Calculated properties

[DFT (r2SCAN)] KAlSeTe (I212121), on the lattice of AgAlSeTe: mean nearest-neighbour (NN) spacing = 2.483 Å, average of the 4 shortest interatomic distances from the K site = 3.004 Å
[DFT (r2SCAN)] Ag2TaAsO6 (P-1), on the lattice of Ag2VAsO6: mean nearest-neighbour (NN) spacing = 1.832 Å, average of the 4 shortest interatomic distances from the Ta site = 1.912 Å
[DFT (PBEsol)] super-Cmcm indium antimonide, [100] axis strained by +2.4%, remaining dimensions unchanged: mean nearest-neighbour (NN) spacing = 3.002 Å, shortest bond length from In to its first coordination sphere = 3.014 Å, maximum first-shell In–neighbour separation r_max = 3.529 Å
[r²SCAN+D3(BJ)] gallium(II) sulfide (R3m, No. 160), ε_biax = +3% in the (0001) plane, all other strains zero: mean nearest-neighbour (NN) spacing = 2.360 Å, shortest bond length from Ga to its first coordination sphere = 2.360 Å, maximum first-shell Ga–neighbour separation r_max = 2.442 Å
[r²SCAN+D3(BJ)] AgNCO (Cmcm, No. 63), ε_biax = +1.6% in the (010) plane, all other strains zero: mean nearest-neighbour (NN) spacing = 1.434 Å, shortest bond length from N to its first coordination sphere = 1.177 Å, maximum first-shell N–neighbour separation r_max = 1.229 Å
[r²SCAN+D3(BJ)] Ti₂SiPTe₂ (P4̄m2, No. 115), constrained to the Hf₂SiPTe₂ lattice: mean nearest-neighbour (NN) spacing = 2.697 Å, average of the 8 shortest interatomic distances from the Ti site = 2.760 Å
[DFT (r2SCAN)] PbGe₃ (R3̄m, No. 166), constrained to the SnGe₃ lattice: mean nearest-neighbour (NN) spacing = 2.471 Å, average of the 4 shortest interatomic distances from the Pb site = 2.692 Å
[DFT (PBEsol)] BaAl₂H₂ (P3̄m1, No. 164), constrained to the BaGa₂H₂ lattice (remark: doubtful): mean nearest-neighbour (NN) spacing = 1.896 Å, first-shell ⟨d⟩ at the Al site = 1.711 Å
[DFT (r2SCAN)] CaScNi₂As₂ (P3̄m1, No. 164), constrained to the CaYNi₂As₂ lattice: mean nearest-neighbour (NN) spacing = 2.558 Å, average of the 12 shortest interatomic distances from the Sc site = 2.937 Å
[DFT (r2SCAN)] ordered CdSe₀.₆Te₀.₄ (Imm2, No. 44) (remark: doubtful: two programs disagree under PBEsol): mean nearest-neighbour (NN) spacing = 2.692 Å, lattice constant b = 22.30 Å
[DFT (r2SCAN)] Sr₂N₂Cl (C2/c, No. 15), ε_biax = -3% in the (001) plane, all other strains zero: mean nearest-neighbour (NN) spacing = 2.055 Å, shortest bond length from N to its first coordination sphere = 1.310 Å, maximum first-shell N–neighbour separation r_max = 1.310 Å
[DFT (r2SCAN)] BaSr₂Tl₃S₃Cl₃ (Cm, No. 8), ε_biax = +2% in the (001) plane, all other strains zero: mean nearest-neighbour (NN) spacing = 3.011 Å, shortest bond length from Sr to its first coordination sphere = 2.964 Å, maximum first-shell Sr–neighbour separation r_max = 2.999 Å
[DFT (r2SCAN)] SiGe (R-3m), +1.5% biaxial strain in the (0001) plane, other dimensions held: mean nearest-neighbour (NN) spacing = 2.413 Å, shortest bond length from Ge to its first coordination sphere = 2.413 Å, maximum first-shell Ge–neighbour separation r_max = 2.450 Å
[DFT (r2SCAN)] ordered AlP₀.₇₅As₀.₂₅ (P4̄m2, No. 115), ε_biax = +2% in the (001) plane, all other strains zero: mean nearest-neighbour (NN) spacing = 2.416 Å, shortest bond length from P to its first coordination sphere = 2.409 Å, maximum first-shell P–neighbour separation r_max = 2.410 Å
[DFT (PBEsol)] RbZn₄P₃ (R3̄m, No. 166), constrained to the KZn₄P₃ lattice: mean nearest-neighbour (NN) spacing = 2.466 Å, average of the 18 shortest interatomic distances from the Rb site = 3.632 Å
[DFT (r2SCAN)] Mg4Zn2In (R-3m), on the lattice of Mg4Au2In: mean nearest-neighbour (NN) spacing = 2.759 Å, average of the 11 shortest interatomic distances from the Zn site = 2.965 Å
[DFT (r2SCAN)] TiCd₂Sn (P4/mmm, No. 123), constrained to the TiAu₂Sn lattice: mean nearest-neighbour (NN) spacing = 2.933 Å, average of the 12 shortest interatomic distances from the Cd site = 2.955 Å
[r²SCAN+D3(BJ)] TiSnS4 (P-3m1), +2.25% biaxial strain in the (0001) plane, other dimensions held: mean nearest-neighbour (NN) spacing = 2.516 Å, shortest bond length from S to its first coordination sphere = 2.472 Å, maximum first-shell S–neighbour separation r_max = 2.560 Å
[HSE06+D3] TiTeHI (R3m, No. 160), constrained to the TiSeHI lattice: mean nearest-neighbour (NN) spacing = 2.385 Å, average of the 6 shortest interatomic distances from the Te site = 2.731 Å
[DFT (r2SCAN)] Ti₄GaSnN₂ (P6̄m2, No. 187), constrained to the Zr₄GaSnN₂ lattice: mean nearest-neighbour (NN) spacing = 2.412 Å, average of the 3 shortest interatomic distances from the Ti site = 2.162 Å
[DFT (r2SCAN)] ordered Rb₀.₂₅K₀.₇₅NaS (I4mm, No. 107), applied [100]–[001] shear of +1.8%: mean nearest-neighbour (NN) spacing = 2.931 Å, shortest bond length from S to its first coordination sphere = 2.774 Å, maximum first-shell S–neighbour separation r_max = 3.438 Å
[DFT (r2SCAN)] ordered Ba₀.₅Ca₀.₅AgTeF (P4mm, No. 99), constrained to the BaSrAg₂Te₂F₂ lattice: mean nearest-neighbour (NN) spacing = 2.714 Å, average of the 4 shortest interatomic distances from the Ca site = 2.462 Å
[DFT (r2SCAN)] WCu₅ (P6̄2m, No. 189), constrained to the WRu₅ lattice: mean nearest-neighbour (NN) spacing = 2.658 Å, average of the 12 shortest interatomic distances from the Cu site = 2.699 Å
[DFT (r2SCAN)] ordered HgSe₀.₆₂₅Te₀.₃₇₅ (P3m1, No. 156), constrained to the Cd₈Se₅Te₃ lattice: mean nearest-neighbour (NN) spacing = 2.701 Å, average of the 4 shortest interatomic distances from the Hg site = 2.728 Å
[DFT (r2SCAN)] CuPt-ordered In₀.₅Al₀.₅P (R3m, No. 160), [0001] axis strained by +2%, remaining dimensions unchanged: mean nearest-neighbour (NN) spacing = 2.430 Å, shortest bond length from In to its first coordination sphere = 2.520 Å, maximum first-shell In–neighbour separation r_max = 2.591 Å
[DFT (PBEsol)] hexagonal gallium(III) sulfide (P6₁, No. 169), under biaxial strain of -1% in the (112̄0) plane (remark: doubtful): mean nearest-neighbour (NN) spacing = 2.245 Å, shortest bond length from Ga to its first coordination sphere = 2.202 Å
[DFT (r2SCAN)] FePtNi₁₀ (C2/m, No. 12), [010] axis strained by -2.4%, remaining dimensions unchanged: mean nearest-neighbour (NN) spacing = 2.439 Å, shortest bond length from Pt to its first coordination sphere = 2.481 Å, maximum first-shell Pt–neighbour separation r_max = 2.534 Å
[DFT (PBEsol)] Nb₂Se₃ (P2₁/m, No. 11), constrained to the Sb₂Se₃ lattice: mean nearest-neighbour (NN) spacing = 2.573 Å, average of the 6 shortest interatomic distances from the Nb site = 2.743 Å
[DFT (r2SCAN)] Si (C2/m), +2% uniaxial strain along [100], other dimensions held: mean nearest-neighbour (NN) spacing = 2.349 Å, shortest bond length from Si to its first coordination sphere = 2.320 Å, maximum first-shell Si–neighbour separation r_max = 2.438 Å
[DFT (r2SCAN)] VTa (P4/nmm, No. 129), constrained to the VW lattice: mean nearest-neighbour (NN) spacing = 2.612 Å, average of the 14 shortest interatomic distances from the Ta site = 2.871 Å
[DFT (r2SCAN)] Ti₂MoZr₆N₃ (C2/m, No. 12), [010] axis strained by -3%, remaining dimensions unchanged: mean nearest-neighbour (NN) spacing = 2.116 Å, shortest bond length from Mo to its first coordination sphere = 2.062 Å, maximum first-shell Mo–neighbour separation r_max = 2.062 Å
[DFT (r2SCAN)] ordered BaHf₀.₅Zr₀.₅O₃ (P4/mmm, No. 123), ε_biax = -2.4% in the (001) plane, all other strains zero: mean nearest-neighbour (NN) spacing = 2.217 Å, shortest bond length from Zr to its first coordination sphere = 2.054 Å, maximum first-shell Zr–neighbour separation r_max = 2.092 Å